| Formula | Symmetry | Method | Result |
|---|---|---|---|
| MgGa2Al6 | C2/m | r²SCAN | Im ε_inter at ħω = 3 eV 6.8; Im ε_inter at ħω = 5 eV 1.3 |
| SnSrOTe | Pnma | r2SCAN+rVV10 | principal EFG component V_zz at the O site 6.50 ×10²¹ V/m²; (V_xx − V_yy)/V_zz at the O site 0.11; modulus of the oxygen nuclear quadrupole coupling e²Qq/h 4.03 MHz; highest NQR transition frequency for O 1.20 MHz; principal EFG component V_zz at the Te site -15.8 ×10²¹ V/m²; (V_xx − V_yy)/V_zz at the Te site 0.28 |
| C10H8I2N2Zn | C2/c | r2SCAN+rVV10 | nearest-neighbour H–C distance 1.08 angstrom; nearest-neighbour N–C distance 1.33 angstrom; nearest-neighbour N–Zn distance 2.03 angstrom; nearest-neighbour Zn–I distance 2.54 angstrom |
| RhCs₂Cl₂F₄ | I4/mmm | r²SCAN | average Cs Bader charge 0.92 e; average Rh Bader charge 1.75 e; average Cl Bader charge -0.52 e; average F Bader charge -0.64 e |
| ZnRu₅W₂B₂ | P4/mbm | r²SCAN | PDOS(E_F) of tungsten 5d orbitals per eV per atom of W 0.44; PDOS(E_F) of ruthenium 4d orbitals per eV per atom of Ru 0.39; PDOS(E_F) of zinc 3d orbitals per eV per atom of Zn 0.039; PDOS(E_F) of boron 2p orbitals per eV per atom of B 0.050 |
| TiAuSi2 | Cmcm | r²SCAN | avg. Im ε_inter for λ from 800 to 2500 nm 28 |
| TiP₂O₇ (titanium pyrophosphate) | P2₁/c | r²SCAN | computed band gap 3.31 eV |
| Li2Mg[B6O7(OH)6]2·2H2O | P-1 | r2SCAN+rVV10 | density of states effective mass of holes 16 m0; valence-band effective DOS at 300 K 1.7e+21 cm^-3; energy separation ΔE to the next valence band 0.00 eV |